| Formula | Symmetry | System | Theory | Remark | Result |
|---|---|---|---|---|---|
| gas-phase dissociation SiPh(OMe)⁺ → SiPh + OCH3⁺ (rearranged) | - | - | ωB97M-V//ωB97X-D3(BJ) | not checked against measurements | dissociation energy at 0 K 4.14 eV |
| aqueous cleavage of the Ti-N bond of Ti(OOH)(OH)2-NHTi(OH)3 (a cluster model of titanium nitride in peroxide) by HF with H3O⁺ | - | explicit solvation by 3 further H2O, 1 mol/L etchant with its constituents already together, a pathway other than the lowest identified, initiated by coordination of the new group to the metal | ωB97M-V/C-PCM//B3LYP-D4 | this method missed its lab check; rough, as a constrained structure stands in for a saddle; the metal has fewer neighbors than in many solids, so may react far more easily than its film; the metal may hold too few waters; ωB97M-V's barriers on metals are below measured ones; forms with a further bridge, which can be much lower, were left out | Gibbs energy barrier at 25 °C (largest rise from the reactants or any minimum reached first) 17.6 kJ/mol |
| amorphous InGaZnO4 with a low mass density of 5.24 g cm⁻³ | - | H atom (neighbours Zn at 1.74 Å (which has 3 O), Zn at 1.76 Å (4 O); nearest O at 2.39 and 2.49 Å) with the most spin in its sphere at interstitial H (charge 0; as H on metal; nearest metals Zn at 1.7 Å, Zn at 1.8 Å, In at 3.0 Å, Zn at 3.1 Å and Ga at 3.5 Å) | LAK on r2SCAN geometries | a learned potential made the glass; the structure isn't a minimum in HSE06; this form is never the stable one in HSE06 | isotropic ¹H hyperfine coupling 718 MHz; principal ¹H hyperfine value (smallest in size) 716 MHz; principal ¹H hyperfine value (middle in size) 717 MHz; principal ¹H hyperfine value (largest in size) 720 MHz |
| diamond cubic silicon | Fd-3m | substitutional Zr, uncharged defect, zirconium relaxed away from the ideal site | r2SCAN + T-matrix | not checked against measurements | resonant phonon-scattering frequency 2.4 THz |
| the aqueous cleavage of the Si-H bond of Si(SiH3)3-H (a cluster model of silicon) by OH⁻ with N(CH3)4⁺ | - | 3 further explicit waters, etchant at 1 mol/L, its parts already together, associative path | r2SCAN-D4/SMD//B3LYP-D4 | this method missed its lab check | Gibbs energy of the reactant complex relative to the separated reactants (25 °C) 27.4 kJ/mol; Gibbs energy of the first transition state relative to the separated reactants (Si-O forms, 25 °C) 52.5 kJ/mol; Gibbs energy of the first intermediate relative to the separated reactants (adduct, 25 °C) 33.8 kJ/mol; Gibbs energy of the second intermediate relative to the separated reactants (with the bond broken and a new group on the center, 25 °C) 68.0 kJ/mol; Gibbs energy of the third transition state relative to the separated reactants (2 H transfers, 25 °C) 62.3 kJ/mol; Gibbs energy of the product complex relative to the separated reactants (25 °C) -59.4 kJ/mol |
| initially bare RuAl(110), after adsorbing 12.0 Br per nm² | - | 1.00 nm² cell | r2SCAN+rVV10 | a rebuilt layer, which a real surface needn't reach; from a provisional projection; r2SCAN+rVV10's magnetism here may be an artefact | mean ICOHP of the intact back bonds to Ru before the modification (surface Al bonded to 1 Br of the added atoms) -1.89 eV; mean ICOHP of the intact back bonds to Ru after the modification (surface Al bonded to 1 Br of the added atoms) -1.78 eV |
| Mg + Au system (two neutral atoms in free space) | - | lowest state found, head-on (180° c.m. scattering), c.m. energies | scalar-relativistic r2SCAN | not checked against measurements | distance of closest approach (at 1 eV) 1.835 Å; distance of closest approach (at 3 eV) 1.731 Å; distance of closest approach (at 10 eV) 1.536 Å; distance of closest approach (at 30 eV) 1.305 Å; distance of closest approach (at 100 eV) 1.035 Å; distance of closest approach (at 300 eV) 0.789 Å |
| NiAl thermal ALD with alternating Ni(PF3)4 and AlH(CH3)2 pulses, Ni(PF3)4 first, on NiAl(110) with mixed Al–Ni termination | - | doses: 10 Pa for 2 s then 100 Pa for 10 s, with 5 s purges | a mean-field microkinetic model on rev-vdW-DF2 (worse than guessing on published processes) | this model missed its lab check; saturation is unsure, as dense layers rebuild the surface; no growth of NiAl, with solid C favoured; that may be false, as this functional puts deposition too far uphill; not yet steady | net Al growth per cycle (200 °C) 0.00 atoms/nm²; net Ni growth per cycle (200 °C) 0.00 atoms/nm² |
| beta-silicon nitride | P6_3/m | Si-site vacancy next to Si-site C, charge 0, spin 1, about C1 symmetry, nucleus: Si with 4 N at 1.70 to 1.80 Å, 1.7 Å from the atom with the most spin | r2SCAN on HSE06 geometries | the ground state is unsure; the isotropic part lacks core polarization | isotropic ²⁹Si hyperfine coupling a 15.3 MHz; axial ²⁹Si hyperfine coupling b (A∥ = a + 2b) -0.72 MHz |
| Ga2O3 in the amorphous state | - | Ga atom (bonded to 4 O at 1.82 to 1.88 Å) (the highest in coupling of 3 such), undefected host, quenched structure no. 4 | DFT (r2SCAN) | such values missed their lab check; a learned potential made the glass | quadrupole coupling C_Q of ⁷¹Ga 14.0 MHz; field-gradient asymmetry η 0.49 |
| amorphous In-Ga-Zn-O (In:Ga:Zn = 2:1:1) | - | O atom (bonded to 1 In and 2 Ga; 3.23 Å from the defect) at interstitial H (charge -1; as H on metal; nearest metals Ga at 1.7 Å, Ga at 1.7 Å, Ga at 2.8 Å, Ga at 3.1 Å and Zn at 3.3 Å) | DFT (r2SCAN) | such values missed their lab check; a learned potential made the glass; usually not the lowest form at this charge | quadrupole coupling C_Q of ¹⁷O 5.29 MHz; field-gradient asymmetry η 0.76 |
| gas-phase dissociative electron attachment e⁻ + Nb(vinyl)F4 → NbF4 + C2H3⁻ | - | - | r2SCAN-D4//ωB97X-D3(BJ) | not checked against measurements | thermochemical threshold energy at 0 K 2.25 eV |
| clean ruthenium (0001) surface | - | reaction RuO4 → RuO3* + O* at a full inhibitor layer of 1,3-dimethylimidazol-2-ylidene (bound by IMe → C5H7N2* + ½ H2; 3.8 per nm²), less one molecule per cell,, lateral cell area: 1.57 nm² | r2SCAN+rVV10 | not checked against measurements; a structure isn't fully relaxed; other bonds change too | reaction energy (from the separated reactants to the adsorbed products) -5.74 eV |
| the Σ85 (760)[001] symmetric tilt grain boundary in fcc Rh | - | - | DFT-PBEsol | not checked against measurements; a lower structure may exist; may depend on the cell's size | work of separation 4.84 J/m² |
| gaseous ZrF4(NCMe)⁻ | - | doublet, anion of: (acetonitrile)tetrafluorozirconium | ωB97X-D3(BJ) | - | Hirshfeld charge on the Zr atom 0.77 e; least positive Hirshfeld charge on one F atom -0.36 e; most positive Hirshfeld charge on one F atom -0.33 e; Hirshfeld charge on the acetonitrile ligand -0.43 e; Hirshfeld spin population on the Zr atom 0.09; lowest Hirshfeld spin population on one F atom 0.00 |
| an isolated pair of neutral O and Cr atoms | - | lowest electronic state found, head-on collision, by centre-of-mass energy | scalar-relativistic Hartree-Fock | not checked against measurements | distance of closest approach (at 3 eV) 1.323 Å; distance of closest approach (at 10 eV) 1.155 Å; distance of closest approach (at 30 eV) 0.952 Å; distance of closest approach (at 100 eV) 0.732 Å; distance of closest approach (at 300 eV) 0.555 Å; distance of closest approach (at 1000 eV) 0.3693 Å |
| pristine C54 TiSi2(001) | - | surface Ti atom (bonded to 8 Si, and to Xe of the adsorbate; 0.1 Å below the adsorbate-free surface's top heavy atom) beside reacted XeF2 (split into Xe (on Ti) and 2 × F (on Ti)), adsorbed at an areal density of 0.64/nm² | RPBE ΔSCF on r2SCAN+rVV10 geometries | its lab check passed, but had no case like this; the thin slab distorts; the surface is metastable, as it has a lower form; other products may be lower | core-level Ti 2p3/2 binding-energy shift (relative to the substrate's own line) 0.32 eV |
| methylated amorphous SiO2 as a model for SiOCH, with 2.8 Si–CH3 nm⁻² and 1.4 OH nm⁻² | - | reaction OH* + nPrCOOH → C4H7O2* + H2O (nPrCOOH = butanoic acid), cell footprint 1.45 nm², gas pressure set to 10 Pa | transition-state theory on ωB97M-V//r2SCAN+rVV10 | r2SCAN+rVV10 missed its lab check on sticking probabilities; one patch of a glass that a learned potential made; the slab may have a lower form | log10 of the net rate per site in s⁻¹, ignoring competing reactions (150 °C) -0.8; log10 of the net rate per site in s⁻¹, ignoring competing reactions (250 °C) -1.0; log10 of the net rate per site in s⁻¹, ignoring competing reactions (350 °C) -1.1; log10 of the net rate per site in s⁻¹, ignoring competing reactions (450 °C) -1.1 |
| oxygen-deficient Sc-doped rutile TiO2 (2 Ti-site Sc and 1 O vacancy in 8 f.u.) | - | most stable configuration found, (001)-oriented film, +2% in-plane biaxial strain, Imm2 symmetry | DFT-PBEsol | not checked against measurements | lowest zone-center optical phonon (23-atom cell, no LO-TO splitting) 84 cm-1; highest zone-center optical phonon (23-atom cell, no LO-TO splitting) 805 cm-1 |
| gas-phase dissociation SeH(OEt)⁻ → Se(OEt) + H⁻ | - | - | ωB97M-V//ωB97X-D3(BJ) | not checked against measurements | dissociation energy at 0 K 2.73 eV |
| SiBr2Cl2(ads) → SiBrCl2(ads) + Br(ads) on Si-terminated Mo5Si3(110) | - | - | r2SCAN+rVV10//rev-vdW-DF2 | the same calculation in rev-vdW-DF2 missed its lab check; DFT didn't follow the whole path | activation barrier from the adsorbed reactant 0.49 eV; energy of the transition state relative to the gas-phase reactant -0.01 eV |
| diamond-cubic Ge | Fd-3m | N on Ge's site next to P on Ge's site, at the measured lattice, charge 0, C3v symmetry, local vibrational mode: the highest of 3, 2-fold degenerate | DFT-PBEsol | - | harmonic wavenumber (64-site cell, one k-point) 579 cm-1 |
| CH3N(CH3)CH2C(CH3)(O)O* + O* → CH3N(CH3)CHC(CH3)(O)O* + OH* on Cu(111) | - | - | rev-vdW-DF2 | this method missed its lab check | activation barrier from the separately adsorbed reactants 1.06 eV |
| rhodium aluminide (RhAl) | Pm-3m | O trapped at a vacancy of Al | r2SCAN+rVV10 on rescaled r2SCAN geometries | not checked against measurements | log10 of the vacancies per host atom needed to trap half of the O (100 °C) -5.1; log10 of the vacancies per host atom needed to trap half of the O (400 °C) -3.4; log10 of the vacancies per host atom needed to trap half of the O (800 °C) -2.6 |
| polar orthorhombic (Pca21) Hf0.5Zr0.5O2 with Al on 12.5% of the cation sites and F on 6.25% of the anion sites | - | stress-free, one quasi-random Hf14Zr14Al4O60F4 cell, lowest unconstrained path found for polarization reversal in 32 formula units | DFT-PBEsol | not checked against measurements; a more distorted form of the stress-free polar phase is lower | switching barrier 37.9 meV per formula unit |
| bare Mo(110) | - | reaction Mo(NtBu)2(NMe2)2 → Mo(NtBu)(NMe2)2* + NtBu* (Mo(NtBu)2(NMe2)2 = bis(tert-butylimido)bis(dimethylamido)molybdenum) at a full inhibitor layer of 3-hexyne (bound by hexyne → C6H9* + ½ H2; 3.3 per nm²), 1.54 nm² cell, gas at 10 Pa | transition-state theory on optB88-vdW//r2SCAN+rVV10 | not checked against measurements; from a constrained structure, not a true saddle; its electronic state is in doubt; with estimated vibrations | log10 of the rate constant of the reaction from the adsorbed state in s⁻¹ (250 °C) -49.8 |
| LiIrGa2 | Fm-3m | r2SCAN structure | PBEsol + Boltzmann transport with a constant relaxation time | the same calculation in r2SCAN missed its lab check on Hall coefficients for a constant mean free path | ordinary weak-field Hall coefficient at 295 K (negative if electron-like) 0.949 ×10⁻¹⁰ m³/C |
| NH3 adsorbed on bare α-Al2O3(0001) | - | coverage 0.73 per nm², intact | RPBE-D3//r2SCAN+rVV10 | - | adsorption energy (negative if bound) -1.58 eV |
| Ni(acac)2 adsorbed on Si-terminated NiSi2(111) | - | acac: acetylacetonate | detailed balance with unit sticking on r2SCAN+rVV10//rev-vdW-DF2 | the same calculation in rev-vdW-DF2 missed its lab check on binding energies | log10 of the desorption rate constant in s⁻¹ (200 °C) -6.9; log10 of the desorption rate constant in s⁻¹ (300 °C) -2.5; log10 of the desorption rate constant in s⁻¹ (400 °C) 0.6 |
| RuO4 adsorbed on fluorinated monoclinic ZrO2(-111), with 18.0 F per nm² | - | coverage 0.75 per nm², intact | RPBE-D3//r2SCAN+rVV10 | not checked against measurements; the surface is metastable, as it has a lower form | adsorption energy (negative if bound) -0.35 eV |
| oxygen vacancy after addition of 2 F in the near-interface region of Al2O3 (amorphous) on In2O3(001) (bixbyite) | - | in bixbyite In2O3, 2.4 Å from interface 1 | HISS | one site in one model; not checked against measurements | binding energy (positive if bound) relative to 2 free F atoms (charge 0 before and after) 9.64 eV; binding energy (positive if bound) relative to 2 free F atoms (Fermi level at the VBM of bixbyite In2O3) 2.74 eV; binding energy (positive if bound) relative to 2 free F atoms (Fermi level at mid-gap of bixbyite In2O3) 6.29 eV; binding energy (positive if bound) relative to 2 free F atoms (Fermi level at the CBM of bixbyite In2O3) 9.64 eV |
| freestanding (101)-oriented Hf0.5Zr0.5O2 thin film 8 cation layers thick, cut from the ferroelectric orthorhombic Pca2_1 phase | - | polarization along c, alternating Hf and Zr planes, 2 F⁻ adsorbed on the positive surface and as many O replaced by F on the negative surface per 37 Å² cell | r2SCAN+rVV10 | not checked against measurements; it may have no barrier to the lower form; only metastable | mean bond length of F bound to 2 cations (at the polarization's positive face) 2.21 Å; mean Bader charge of F bound to 2 cations (at the polarization's positive face) -0.78 e; mean bond length of O bound to 3 cations (at the polarization's positive face) 2.15 Å; mean Bader charge of O bound to 3 cations (at the polarization's positive face) -1.30 e |